crystal & space group & case & functional & remark & result \\
\hline
the first transition state in the aqueous cleavage of the Si-Ge bond of SiH(GeH3)(SiH3)-GeH3 (a cluster model of SiGe) by HF2⁻ & - & 3 further explicit waters, etchant at 1 mol/L, associative path; at this point: Si-F forms & ωB97M-V/SMD//B3LYP-D4 & - & Si-Ge Wiberg bond order (bond to the leaving group) 0.97; intrinsic atomic orbital charge on the central Si 0.33 e; intrinsic atomic orbital charge on the leaving Ge 0.21 e; Si-F Wiberg bond order (forming bond) 0.19 \\
a-InGaZnO (In:Ga:Zn = 4:2:3) & - & O atom (bonded to 1 In and 2 Ga at 1.91 to 2.14 Å), quenched, defect-free, sample ID 5 & r²SCAN with semicore states & such values missed their lab check; a learned potential made the glass & quadrupole coupling C_Q of ¹⁷O 3.81 MHz \\
melt-quenched amorphous InGaZnO4 (quench rate 3 K/ps) & - & O atom (bonded to 1 In, 1 Ga and 2 Zn; 2.90 Å from the defect) at an O vacancy holding two H (charge 0; as two H on metals; the missing O was bonded to 2 In, 1 Ga and 1 Zn; nearest metals Ga at 1.7 Å, Zn at 2.0 Å, In at 2.2 Å, In at 2.6 Å and Zn at 3.3 Å) & LAK on r²SCAN geometries & such values missed their lab check; a learned potential made the glass & quadrupole coupling C_Q of ¹⁷O 2.03 MHz \\
hydroxylated monoclinic ZrO2(-111), with 4.5 bridging OH per nm² & - & reaction Zr(NMe2)4 → Zr(NMe2)3* + NMe2* (Zr(NMe2)4 = tetrakis(dimethylamido)zirconium) at a full inhibitor layer of (dimethylamino)trimethylsilane (bound by SiMe3(NMe2) + H* → SiC3H9* + C2H7N; 3.0 per nm²), less one molecule per cell,, 1.33 nm² cell & r²SCAN+rVV10 & not checked against measurements; from a constrained structure, not a true saddle; other bonds change too & transition-state energy (relative to the separated reactants) -0.36 eV; activation barrier (from the adsorbed state) 0.85 eV; shift of the transition-state energy by the inhibitor (inhibited less uninhibited surface, each at its best site) 1.28 eV \\
Si(100)-(2×1):H with one H per dimer atom & - & etch step (*Si)2(*SiH)SiBr + HCl(g) → (*Si)2SiBrCl + *SiH2 (HCl breaking the Si-Si dimer bond), periodic slab with a lateral area of 1.18 nm² & r²SCAN+rVV10 & - & length of the new Si-Cl bond in the product 2.07 Å; length of the new Si-H bond in the product 1.48 Å \\
isolated neutral Rh–Pt diatomic system & - & CM-frame energies, classical scattering off the repulsive wall of the lowest electronic state found & scalar-relativistic MP2 & not checked against measurements & momentum-transfer cross section (at 100 eV) 5.06 Å² \\
the reaction (Cp)* → cyclo[CCHCHCHCH]* + H* on Al-terminated Al3Ta(110) & - & - & harmonic transition-state theory on r²SCAN+rVV10//rev-vdW-DF2 & the same calculation in rev-vdW-DF2 missed its lab check on barriers & log10 of the forward rate constant in s⁻¹ (200 °C) -2.1; log10 of the forward rate constant in s⁻¹ (300 °C) 0.5; log10 of the forward rate constant in s⁻¹ (400 °C) 2.3; log10 of the backward rate constant in s⁻¹ (300 °C, per site at unit coverages) 8.0 \\
wurtzite AlN with Ca on 16.7% of the cation sites and Ti on 16.7% of the cation sites & - & (0001) film at -3% biaxial strain, one quasi-random Al32Ca8Ti8N48 cell & LDA & not checked against measurements & lattice constant a 3.132 Å; lattice constant c 5.190 Å \\
RhSi & P2_13, No. 198 & unsupported (111) film with a thickness of 0.54 nm, made, Rh-terminated upper face with the next Si layer 0.81 Å below the cut, dissimilar lower face, 8 atomic layers & PBEsol on rescaled r²SCAN geometries & - & density of states at the Fermi level 0.788 states/(eV atom) \\
outward diffusion of C at the Ta(110) surface & - & 1.6 C atoms/nm², from its most stable site 2.15 to 4.3 Å deep to that up to 2.15 Å deep & rev-vdW-DF2 + harmonic transition-state theory & - & log10 of the rate constant in s⁻¹ (200 °C) -7.4; log10 of the rate constant in s⁻¹ (300 °C) -3.8; log10 of the rate constant in s⁻¹ (400 °C) -1.3 \\
TiSi2 & Fddd, No. 70 & unsupported (001) film with a thickness of 1.07 nm, made, 5-atomic-layer slab with an ordered overlayer of 5.1 O atoms per nm² adsorbed on its upper surface, axes chosen so that a < b < c & RPBE on rescaled r²SCAN geometries & - & density of states at the Fermi level (per atom of the conductor) 0.503 states/(eV atom) \\
bare TiN(100) surface & - & (1-ethyl-1,4-cyclohexadiene)(ethylbenzene)ruthenium adsorbed on a full inhibitor layer of bis(dimethylamino)dimethylsilane (bound by SiMe2(NMe2)2 → SiC4H12N* + C2H6N*; 1.1 per nm²), lateral cell area: 1.78 nm² & rev-vdW-DF2//r²SCAN+rVV10 & not checked against measurements; its electronic state is in doubt & molecular adsorption energy (negative if bound) -0.68 eV \\
a-InGaO (In:Ga = 1:1) & - & O atom (bonded to 2 In and 1 Ga at 1.80 to 2.19 Å), quenched, defect-free, sample ID 3 & LAK on r²SCAN geometries & such values missed their lab check; a learned potential made the glass & quadrupole coupling C_Q of ¹⁷O 4.62 MHz \\
substitutional N on the O site in amorphous Ga-Zn-O (Ga:Zn = 1:1) & - & at an O site with original bond lengths of 1.83 and 1.84 Å (Ga–O) and 1.98 Å (Zn–O), EF at the CBM, relative to ½N2 and ½O2 & HSE06 (relaxed in HSE06) & a learned potential made the glass; not checked against measurements, and a related check on crystals missed; one site in one model & formation energy (charge +1) 7.10 eV; formation energy (charge 0) 4.52 eV; formation energy (charge -1) 3.11 eV \\
breakup of surface-bound CH2C(O)CHCC into an adsorbed CH2CCHCC fragment and one oxygen adatom on the scandium/silicon-terminated (010) face of ScSi (c the shortest axis, b the longest) & - & - & harmonic transition-state theory on RPBE//rev-vdW-DF2 & the program warned about an electronic state & log10 of the backward rate constant in s⁻¹ (300 °C, per site at unit coverages) -1.8 \\
bare Mo(110) surface & - & reaction BuNH2 → C4H10N* + H* (by C-H scission; BuNH2 = butylamine), lateral cell area: 1.12 nm² & r²SCAN+rVV10 & - & C-H distance at the transition state (a bond that the reaction breaks) 1.52 Å; lower bound on the transition state's imaginary frequency 1018 cm-1; zero-point correction to the transition-state energy (relative to the separated reactants) -0.16 eV \\
gas-phase reaction CH3CHCHCCH → CH2CHCHCCH + H & - & - & a collision-limit estimate on ωB97M-V//PBE0-D3(BJ) with Lindemann falloff & not checked against measurements & log10 of an upper bound on the rate constant in s⁻¹ (300 °C, in 100 Pa of N2) -15.0 \\
beta-Si3N4 & P63/m & Al on Si's site next to a vacancy of N, charge 0, on the N site with 3 Si at 1.73 Å & r2SCAN & such values missed their lab check & initial-state N 1s binding-energy shift from the perfect crystal (one atom 3.6 Å from the defect's centre) 0.25 eV \\
monoclinic HfO2(-111) ALD starting surface with 2.3 terminal hydroxyls and 2.3 bridging hydroxyls (OH) per nm² & - & reaction O-H* + O-MoO2Cl* → (O)2MoO2* + HCl (later ligand exchange; following O-H* + MoO2Cl2 → O-MoO2Cl* + HCl; the grafted Mo is bonded to two O of the surface), 1.31 nm² slab cell & r²SCAN+rVV10 & - & length of the new Mo-O bond in the product 2.63 Å \\
Cu & Fm-3m & Si-S pair (Si on Cu's site and S on Cu's site), 108-site supercell, 3.79 Å apart, on lattice sites 3.57 Å apart, sharing 4 host neighbours & PBEsol on rescaled r²SCAN geometries & the same calculation in r2SCAN missed its lab check on indium's pairs in Cu and Ag & binding energy (positive if they attract) 0.014 eV \\
gaseous PH(NHMe)2 & - & name: bis(methylamino)phosphine & r²SCAN-D4//ωB97X-D3(BJ) & not checked against measurements & vertical ionization energy 8.19 eV; adiabatic ionization energy 7.38 eV \\
anatase-type TiO2 doped with 2 Ti-site Ga and 2 O-site Cl per 8 formula units & - & minimum-energy configuration among those examined, symmetry P21, at zero applied stress & r²SCAN+rVV10 & not checked against measurements; the anatase cell is probably only metastable & effective coordination number of Ga 3.3; largest displacement of Ga from its ideal site 0.70 Å; largest displacement of O from its ideal site 0.72 Å; largest displacement of Cl from its ideal site 0.68 Å \\
isolated neutral S–Sr diatomic system & - & screened-to-unscreened ratio of the internuclear potential, for the lowest state found & scalar-relativistic r²SCAN & not checked against measurements & screening function (0.5 Å apart) 0.0681; screening function (0.6 Å apart) 0.0463; screening function (0.7 Å apart) 0.0336; screening function (0.8 Å apart) 0.0252; screening function (0.9 Å apart) 0.0190; screening function (1 Å apart) 0.0140 \\
gas-phase dissociative electron attachment e⁻ + SiF2(NEtMe) → SiF(NEtMe) + F⁻ & - & - & CCSD(T)//ωB97X-D3(BJ) & not checked against measurements & thermochemical threshold energy at 0 K 1.11 eV \\